## Ca<sub>2</sub>CrTaO<sub>6</sub> [I4/m]
r2SCAN+U results
number of 3d electrons per chromium atom in filled states: 4.1
occupied Cr 3d band center relative to the valence band maximum: -2.40 eV
number of 5d electrons per tantalum atom in filled states: 2.4
occupied Ta 5d band center relative to the valence band maximum: -4.87 eV
number of 2p electrons per oxygen atom in filled states: 5.1
occupied O 2p band center relative to the valence band maximum: -3.37 eV

## BaRh<sub>2</sub>AsP [I4mm]
DFT-r2SCAN results
nearest-neighbour Rh–P distance: 2.33 Å
nearest-neighbour Rh–As distance: 2.47 Å
nearest-neighbour Ba–P distance: 3.40 Å

## CsMg<sub>4</sub>BiSb<sub>2</sub> [P4/mmm]
r2SCAN+rVV10 results
electron effective mass m*: 0.36 m₀

## MgZrNi [Cmcm]
DFT-r2SCAN results
reflectivity at 450 nm: 50 %
reflectivity at 550 nm: 54 %
reflectivity at 633 nm: 62 %
reflectivity at 650 nm: 62 %